Compound & Space group & Case & Method & Remark & Result \\
\hline
cubic perovskite SrSiO$_{3}$ & - & +1.5% axial strain in the [110] direction & DFT (PBEsol) & - & energy relative to the unstrained cell 2.583 meV/atom; uniaxial stress, positive in tension 5.695 GPa \\
GaCuHf$_{4}$ & #97 & using the Ta$_{4}$CuGa cell parameters & hybrid DFT (HSE06) & without LO-TO splitting & highest zone-center phonon 286 cm-1 \\